Computed values

Within r²SCAN-D4//ωB97X-D3(BJ), the gas-phase reaction e + Pt(PF₃)₃ → PF₃⁺ + Pt(PF₃)₂ + 2e (remark: not checked against measurements) is found to have a thermochemical onset at 0 K of 12.52 eV.
Within r²SCAN+rVV10, an MFM capacitor at V = 0 (film: Pca21 Hf₀.₅Zr₀.₅O₂ (001), both electrodes: Mo (110)) (bcc Mo strained to fit an ordered-alloy film of 8 cation layers, sharp interfaces, single domain, P defined relative to cubic fluorite, top-electrode interface with 100% Al substitution in the outermost cation layer and 1/2 O removed per substituent, poled toward the top electrode) (remark: not checked against measurements) is found to have an out-of-plane electric field E_film (negative if opposed to the polarization P) of -3.5 MV/cm.
the formation of HCl* and OH* from H₂O* and Cl* on Si-terminated MoSi₂(101̄1) (hexagonal phase) was studied in rev-vdW-DF2 (remark: not checked against measurements), where its reaction energy at infinite separation of the adsorbed species equals 0.33 eV.
Within a mean-field microkinetic model on RPBE//rev-vdW-DF2 (worse than guessing on published processes), CoSi thermal ALD (CpCo(CO)2 → SiH₂I₂) on Co/Si-terminated CoSi(100) (doses: 10 Pa for 2 s then 100 Pa for 10 s, with 5 s purges) (remark: this model missed its lab check; growth from the precursor alone may be false; the model has no sink for the precursor's carbon, so any that stays limits growth; some by-products' volatility is assumed; self-limited growth, off the film's composition, with solid C favoured) is found to have a net GPC (Co, 300 °C) of 0.82 atoms/nm² and a net GPC (Si, 300 °C) of 1.6 atoms/nm².
the gas-phase dissociative ionization e⁻ + SnCl4(NMe3) → SnCl4⁺ + NMe3 + 2 e⁻ was studied in ωB97M-V//ωB97X-D3(BJ) (remark: not checked against measurements), where its thermochemical onset at 0 K equals 12.07 eV.
Within r²SCAN+rVV10, the reaction GeH4(g) + H* → GeH3* + H2(g) (exchange with a surface group; the two bonds swap partners) at a surface Si atom on hydrogen-terminated Si(001)-2×1 surface, in-plane strain +3.0% (positive = tensile) (surface supercell of 2.51 nm²) (remark: not checked against measurements; a lower path may exist) is found to have a barrier height referenced to the adsorbed state of 2.55 eV, a TS energy vs. separated reactants of 2.34 eV, a reverse activation energy from the adsorbed products of 2.62 eV and an E_a,overall incl. desorption (largest energy increase from any state to a later one) of 2.55 eV.
Within RPBE//rev-vdW-DF2, trigonal C₅V₆ (remark: not checked against measurements) is found to have a ΔH_f(298 K), harmonic approximation of -0.568 eV atom⁻¹.
Within r²SCAN-D4//ωB97X-D3(BJ), the gas-phase dissociative electron attachment e⁻ + InH2(OEt) → InH(OEt) + H⁻ (remark: not checked against measurements) is found to have a thermochemical onset at 0 K of 2.12 eV.
Within r²SCAN+rVV10, a regular Ga-O bond near the interface of amorphous Al2O3 on amorphous InGa3Zn2O8 (0.9 Å into the amorphous InGa3Zn2O8 from interface 2, total charge 0, reaction: Ga-O + H2O → Ga-OH + H-O) (remark: one path at one site in one model; not checked against measurements) is found to have an apparent activation energy relative to the separated neutral site and gas-phase H₂O of 0.63 eV and an energy of the final state with respect to the neutral site plus free H₂O of -0.18 eV.
Substitutional Sc on the In site in zinc blende indium arsenide (F4̄3m) (neutral defects at 1e20 cm⁻³) was studied in HSE06 (partly with r²SCAN force constants) + T-matrix and Boltzmann transport (remark: the same calculation in r2SCAN missed its lab check), where its phonon heat conductivity at a temperature of 200 K equals 23.8 W/m·K, its phonon heat conductivity at a temperature of 400 K equals 13.2 W/m·K and its phonon heat conductivity at a temperature of 600 K equals 8.94 W/m·K.
A Hf atom (in C12H15HfO; bonded to O and 10 C, and to O of the surface) of the adsorbed product of the step O-Hf(MeCp)2(OMe)* + H2O + H2O → O-Hf(MeCp)2(OH)* + MeOH + H2O (earlier: Hf(MeCp)2Me(OMe) binds at O-H and loses Me as CH4) on α-cristobalite SiO2(101) with 4.9 single silanols per nm² (coverage 0.61 per nm²) was studied in r²SCAN on r²SCAN+rVV10 geometries (remark: the product may have lower forms), where its atoms-in-molecules (AIM) charge on Hf in the ground state equals 2.33 e, its Bader charge on core-ionised Hf, counting the hole's positive charge equals 2.28 e and its number of electrons gained by the adsorbate on core-hole formation from Bader analysis, which overestimates the charge transfer equals 0.19.
Within BEEF-vdW on rev-vdW-DF2 geometries, an ordered monolayer of the thiol C12H23F3S (R-SH → RS* + H*, R = 12,12,12-trifluorododecyl, H* on a surface anion) on pristine m-HfO₂(001) (2.53 × 10¹⁴ molecules/cm², 2 per cell) (remark: not checked against measurements; includes a rearrangement of the surface) is found to have a reaction energy per molecule relative to the uncoated surface and gas-phase molecules (negative = favorable) of -1.91 eV.